Simulation summary

W(110) (clean surface), reaction HexSH → C6H13S* + H* (by S-H scission; HexSH = hexanethiol), cell footprint 1.13 nm² by r²SCAN+rVV10 (remark: not checked against measurements) => reaction energy (from the separated reactants to the adsorbed products) -4.10 eV
OSG network (SiCOH) of composition Si30C10O55H30 with a third as many CH3 groups as silicon atoms, reaction Si-CH3 + H2O → Si-OH + CH4 of one molecule with one Si-CH3 bond, at one 1.83 Å bond picked as typical, with the attacked Si bonded to O at 1.61, O at 1.63, O at 1.65 and C at 1.83 Å, and the leaving C to 3 H and 1 Si at angles of 110°, 111° and 112° to the bond by r²SCAN on r²SCAN+rVV10 geometries (remark: the same calculation in r2SCAN+rVV10 missed its lab check on reaction energies; the glass is a bond-switching model) => reaction energy (from the free gas and the empty glass, with the by-product removed to the gas, negative if favourable) -1.18 eV